The (110) surface of MgSO4 (Cmcm) (ending in O over S and 2 O, from the bulk band edges) was studied in HSE06, where its electron affinity equals 3.87 eV. A (0 1 0) slab of orthorhombic BaZnO₂ (#63) (terminated by O over Ba, from the bulk band edges) was studied in HSE06, where its electron affinity equals 1.80 eV. Within r²SCAN, a (1 1 0) slab of tetragonal SrHfO₃ (terminated by Sr₂O₂ over O, from the bulk band edges) is found to have an electron affinity of -0.10 eV. A (0 0 1) slab of triclinic AlVO₄ (#2) (terminated by 3 O over Al, from the bulk band edges) was studied in r²SCAN, where its electron affinity equals 4.60 eV. A (1 1 1) slab of cubic GaMo₄Te₄Se₄ (#216) (terminated by Mo over 3 Se, from the bulk band edges) was studied in r²SCAN, where its electron affinity equals 3.54 eV. Within r2SCAN+rVV10, the (001) surface of Si2NCl5 (P21/c) (ending in Cl over Cl, Cl, Si and N, from the bulk band edges) is found to have an electron affinity of 2.01 eV. A (1 1 3̄) slab of monoclinic NaPr₂IrO₆ (#14) (terminated by O over 2 O, from the bulk band edges) was studied in r²SCAN (remark: 4f levels left out), where its electron affinity equals 4.15 eV. Within r2SCAN+U, the (01-12) surface of KFe3(SeO4)2(OH)6 (R-3m) (ending in 2 O over 2 H, from the bulk band edges) is found to have an electron affinity of 4.73 eV.